a Si vacancy near the SiO2/Si(001) interface (model 3) (0.5 Å from interface 1 into the Si, bonded to 4 Si atoms) was studied in HSE06 (remark: one site in one model; one charge is only metastable; includes a wider rearrangement of the stack; its rebonding leaves an atom further out short of a bond; this method missed its lab check), where its -1/-2 CTL referenced to the VBM of amorphous SiO2 equals 5.17 eV and its trap level (-1/-2) below E_C of a-SiO2 equals 2.30 eV.
Within HSE06, interstitial H near the interface of amorphous La2O3 on amorphous SiO2 (3.1 Å into the amorphous La2O3 from interface 1, bonded to 1 La + 1 O at charge +1, bonded to 3 La at charge -1) (remark: one site in one model; a metastable level; the H stays a proton, with its electrons on the stack's own atoms; this method missed its lab check) is found to have a 0/-1 CTL referenced to the VBM of amorphous SiO2 of 4.72 eV and a trap level (0/-1) below E_C of a-SiO2 of 2.75 eV.
Within HSE06, a vacant O site near the interface of orthorhombic-phase HfO2(100) on amorphous SiO2 (2-coordinated site (all Si) in amorphous SiO2, 3.3 Å away from interface 2) (remark: one site in one model; a metastable level; this method missed its lab check) is found to have a +1/0 CTL referenced to the VBM of amorphous SiO2 of 1.31 eV and a trap level (+1/0) below E_C of a-SiO2 of 6.16 eV.
a near-interfacial V_O center in the SiO2 (amorphous)/β-Ga2O3(010) stack (site 5.3 Å inside β-Ga2O3, measured from interface 1, coordinated by 3 Ga) was studied in HSE06 (remark: one site in one model; a metastable level; this method missed its lab check), where its +1/0 CTL referenced to the VBM of amorphous SiO2 equals 2.99 eV and its trap level (+1/0) below E_C of a-SiO2 equals 4.48 eV.
Within HSE06, a Si vacancy near the interface of SiO2 on the polar faces of 4H-SiC (model 4) (6.4 Å into the 4H-SiC from interface 2, the C face, (000-1), of 4H-SiC against SiO2, at a site bonded to 4 C) (remark: one site in one model; the defect moves or rebonds away from this site; a broken-symmetry spin state; this method missed its lab check) is found to have a 0/-1 CTL referenced to the VBM of amorphous SiO2 of 4.69 eV and a trap level (0/-1) below E_C of a-SiO2 of 2.79 eV.
Within HSE06, V_N near the interfaces of SiO2 on polar-terminated GaN (interface 2: N-polar GaN(000-1) against SiO2, site 3.2 Å into GaN with 4 Ga neighbours) (remark: one site in one model; a metastable level; this method missed its lab check) is found to have a 0/-1 CTL referenced to the VBM of amorphous SiO2 of 3.98 eV and a trap level (0/-1) below E_C of a-SiO2 of 3.49 eV.
interstitial hydrogen near the SiO2-on-Si0.75Ge0.25(110) interface, Si0.75Ge0.25 strained to Si (Si0.75Ge0.25 side of interface 2, 9.5 Å in, coordinated by 2 Si when charged +1 and by 1 Si when charged -1) was studied in HSE06 (remark: one site in one model; a metastable level; this method missed its lab check), where its 0/-1 CTL referenced to the VBM of amorphous SiO2 equals 4.06 eV and its trap level (0/-1) below E_C of a-SiO2 equals 3.42 eV.